Simulation summary

| formula | space group | theory | density of states within about 0.4 eV of the Fermi level [states/eV per atom] |
|---|---|---|---|
| Nb2Co2GeGa | Pmc21 | LDA | 0.733 |